Simulation summary

Calculations on RuWO5 (Amm2) with r2SCAN meta-GGA yield a density of states within about 0.2 eV of the Fermi energy of 0.234 states/eV per atom.